Calculated properties

| Crystal | System | Method | Remark | Lower bound of the base-10 logarithm of the relative uptake rate on bare SiGe versus Al2O3 at 500 °C | Lower bound of the base-10 logarithm of the relative uptake rate on bare SiGe versus Al2O3 at 600 °C | High end of the range of log10 uptake rate ratios for bare SiGe over Al2O3 at 500 °C | High end of the range of log10 uptake rate ratios for bare SiGe over Al2O3 at 600 °C |
|---|---|---|---|---|---|---|---|
| bare Si0.5Ge0.5(100), with buckled dimers (p(2×2)) versus amorphous Al2O3 with 7.2 OH per nm² | initial uptake of SiH2Cl2 with no inhibitor, precursor partial pressure 10 Pa | transition-state theory on HSE06-D3(BJ)//r2SCAN+rVV10 (no better than guessing on published processes) | r2SCAN+rVV10 missed its lab check on sticking probabilities; first steps on ideal surfaces, not a film's selectivity; one patch of a glass that a learned potential made; the limits are for a further step that takes 1 s or no time; the slab has a lower form; this approach missed its lab check on selectivity; uptake on Al2O3 may be too high; uptake on bare SiGe may be too low | -3.6 | -4.8 | -1.6 | -1.7 |